{"compound": "isolated neutral Ge–Ge atom pair", "system": "lowest electronic state obtained, classical binary collision, repulsive part of the potential only, energy in the centre-of-mass frame", "method": "scalar-relativistic ωB97M-V", "remark": "not checked against measurements", "momentum-transfer cross section at 100 eV [Å²]": 3.68, "momentum-transfer cross section at 300 eV [Å²]": 2.34, "momentum-transfer cross section at 1000 eV [Å²]": 1.33, "momentum-transfer cross section at 3000 eV [Å²]": 0.679}
{"compound": "free pair of neutral copper and rubidium atoms", "system": "lowest electronic state obtained, classical binary collision, repulsive part of the potential only, energy in the centre-of-mass frame", "method": "scalar-relativistic CCSD(T)", "remark": "not checked against measurements", "momentum-transfer cross section at 100 eV [Å²]": 3.82, "momentum-transfer cross section at 300 eV [Å²]": 2.39, "momentum-transfer cross section at 1000 eV [Å²]": 1.36, "momentum-transfer cross section at 3000 eV [Å²]": 0.706}
{"compound": "free pair of neutral arsenic and lutetium atoms", "system": "lowest electronic state obtained, classical binary collision, repulsive part of the potential only, energy in the centre-of-mass frame", "method": "scalar-relativistic MP2", "remark": "not checked against measurements", "momentum-transfer cross section at 100 eV [Å²]": 4.60, "momentum-transfer cross section at 300 eV [Å²]": 2.95, "momentum-transfer cross section at 1000 eV [Å²]": 1.67}
{"compound": "an isolated pair of neutral Li and Xe atoms", "system": "lowest electronic state found, classical scattering by the repulsive part of the potential, by centre-of-mass energy", "method": "scalar-relativistic Hartree-Fock", "remark": "not checked against measurements", "momentum-transfer cross section at 100 eV [Å²]": 2.56, "momentum-transfer cross section at 300 eV [Å²]": 1.28, "momentum-transfer cross section at 1000 eV [Å²]": 0.525, "momentum-transfer cross section at 3000 eV [Å²]": 0.206}